Calculated properties

HISS run on Heusler MnRh2Al (110) surface, 6.3 Å film (remark: doubtful: it includes the strain energy of another functional's geometry) finished: surface formation energy = 2.10 J/m2
PBEsol run on MgZn2S2Se (100) surface (space group #44), 3.9 Å film finished: surface formation energy = 0.41 J/m2
PET-OMat-S (machine-learned potential) run on La4Bi2AsN2 (010) surface (space group #12), 6.2 Å film finished: surface formation energy = 0.63 J/m2
HISS run on CoCuInBi (010) surface (space group #26), 11.0 Å film (remark: doubtful: it includes the strain energy of another functional's geometry) finished: surface formation energy = 0.39 J/m2